Calculated properties

Crystal & Space group & System & Theory & Result \\
\hline
Cs₂AgP & Cmcm & temperature: 300 & Boltzmann equation in PET-MAD, on a structure that the potential relaxed and DFT didn't & average phonon thermal conductivity at 300 K from Boltzmann transport with an ML potential 0.79 W m-1 K-1; highest principal lattice thermal conductivity at 300 K from the Peierls–Boltzmann equation with a machine-learned force field 1.00 W m-1 K-1; lowest principal lattice thermal conductivity (LTC) at 300 K from a phonon BTE calculation with a machine learning potential (MLP) 0.68 W m-1 K-1; anisotropy factor κ_lat(max)/κ_lat(min) at T = 300 K from the BTE with MLIP force constants 1.47; isotopically pure mean κL at 300 K (MLIP, BTE) 0.79 W m-1 K-1; MLIP-BTE average phonon linewidth normalized by frequency at 300 K 3.9 % \\
ZrTiS4 & P2/m & temperature: 300 & Boltzmann equation in PET-MAD, on a structure that the potential relaxed and DFT didn't & average phonon thermal conductivity at 300 K from Boltzmann transport with an ML potential 4.16 W m-1 K-1; highest principal lattice thermal conductivity at 300 K from the Peierls–Boltzmann equation with a machine-learned force field 6.34 W m-1 K-1; lowest principal lattice thermal conductivity (LTC) at 300 K from a phonon BTE calculation with a machine learning potential (MLP) 0.67 W m-1 K-1; anisotropy factor κ_lat(max)/κ_lat(min) at T = 300 K from the BTE with MLIP force constants 9.54; isotopically pure mean κL at 300 K (MLIP, BTE) 4.18 W m-1 K-1; MLIP-BTE average phonon linewidth normalized by frequency at 300 K 7.0 % \\
CoAuO2 & P63/mmc & temperature: 300 & Boltzmann equation in PET-OMat (on a structure that the potential relaxed and DFT didn't) & average phonon thermal conductivity at 300 K from Boltzmann transport with an ML potential 58.40 W m-1 K-1; highest principal lattice thermal conductivity at 300 K from the Peierls–Boltzmann equation with a machine-learned force field 63.80 W m-1 K-1; lowest principal lattice thermal conductivity (LTC) at 300 K from a phonon BTE calculation with a machine learning potential (MLP) 47.5 W m-1 K-1; anisotropy factor κ_lat(max)/κ_lat(min) at T = 300 K from the BTE with MLIP force constants 1.34; isotopically pure mean κL at 300 K (MLIP, BTE) 58.40 W m-1 K-1; MLIP-BTE average phonon linewidth normalized by frequency at 300 K 0.5 % \\
Tl₂Cu₂TiSe₄ & P4₂/mcm & temperature: 300 & Boltzmann equation in PET-MAD, on a structure that the potential relaxed and DFT didn't & average phonon thermal conductivity at 300 K from Boltzmann transport with an ML potential 0.44 W m-1 K-1; highest principal lattice thermal conductivity at 300 K from the Peierls–Boltzmann equation with a machine-learned force field 0.57 W m-1 K-1; lowest principal lattice thermal conductivity (LTC) at 300 K from a phonon BTE calculation with a machine learning potential (MLP) 0.19 W m-1 K-1; anisotropy factor κ_lat(max)/κ_lat(min) at T = 300 K from the BTE with MLIP force constants 2.94; isotopically pure mean κL at 300 K (MLIP, BTE) 0.45 W m-1 K-1; MLIP-BTE average phonon linewidth normalized by frequency at 300 K 7.8 % \\
PtHfSe₂S₂ & R3̄m & temperature: 300 & Boltzmann equation in PET-MAD, on a structure that the potential relaxed and DFT didn't & average phonon thermal conductivity at 300 K from Boltzmann transport with an ML potential 18.93 W m-1 K-1; isotopically pure mean κL at 300 K (MLIP, BTE) 19.41 W m-1 K-1; MLIP-BTE average phonon linewidth normalized by frequency at 300 K 1.4 %; wave-like tunneling fraction of κL at 300 K from the Boltzmann transport equation with a machine learning potential 0.0 %; four-phonon scattering rate normalized to the total rate for heat-carrying phonons at 300 K (BTE with MLP force constants) 11 %; thermal-conductivity-weighted median phonon mean free path at 300 K from the BTE with a machine-learning interatomic potential 83.0 nm \\
Li₃WO₃N & Pmn2₁ & temperature: 300 & Boltzmann equation in PET-MAD, on a structure that the potential relaxed and DFT didn't & average phonon thermal conductivity at 300 K from Boltzmann transport with an ML potential 11.61 W m-1 K-1; highest principal lattice thermal conductivity at 300 K from the Peierls–Boltzmann equation with a machine-learned force field 14.80 W m-1 K-1; lowest principal lattice thermal conductivity (LTC) at 300 K from a phonon BTE calculation with a machine learning potential (MLP) 9.43 W m-1 K-1; anisotropy factor κ_lat(max)/κ_lat(min) at T = 300 K from the BTE with MLIP force constants 1.57; isotopically pure mean κL at 300 K (MLIP, BTE) 11.76 W m-1 K-1; MLIP-BTE average phonon linewidth normalized by frequency at 300 K 1.5 % \\
La4O5Se & P-3m1 & temperature: 300 & Boltzmann equation in PET-MAD, on a structure that the potential relaxed and DFT didn't & average phonon thermal conductivity at 300 K from Boltzmann transport with an ML potential 2.24 W m-1 K-1; highest principal lattice thermal conductivity at 300 K from the Peierls–Boltzmann equation with a machine-learned force field 2.47 W m-1 K-1; lowest principal lattice thermal conductivity (LTC) at 300 K from a phonon BTE calculation with a machine learning potential (MLP) 1.77 W m-1 K-1; anisotropy factor κ_lat(max)/κ_lat(min) at T = 300 K from the BTE with MLIP force constants 1.39; isotopically pure mean κL at 300 K (MLIP, BTE) 2.26 W m-1 K-1; MLIP-BTE average phonon linewidth normalized by frequency at 300 K 4.1 % \\
marcasite-type OsP2 & Pnnm & temperature: 300, grain: 50 & Boltzmann equation in PET-MAD, on a structure that the potential relaxed and DFT didn't & average phonon thermal conductivity at 300 K from Boltzmann transport with an ML potential 36.49 W m-1 K-1; highest principal lattice thermal conductivity at 300 K from the Peierls–Boltzmann equation with a machine-learned force field 37.67 W m-1 K-1; lowest principal lattice thermal conductivity (LTC) at 300 K from a phonon BTE calculation with a machine learning potential (MLP) 35.46 W m-1 K-1; anisotropy factor κ_lat(max)/κ_lat(min) at T = 300 K from the BTE with MLIP force constants 1.06; isotopically pure mean κL at 300 K (MLIP, BTE) 37.17 W m-1 K-1; MLIP-BTE average phonon linewidth normalized by frequency at 300 K 0.5 % \\